* monoclinic hafnium oxide, Ti–Mg complex (Ti$_\text{Hf}$–Mg$_\text{Hf}$), net spin 1 μB at charge -1 and 0 μB at charge -2: DD-r2SCAN (remark: one charge is never the lowest (negative U)) (-1/-2) CTL above the VBM 1.54 eV, (-1/-2) CTL below the CBM 5.04 eV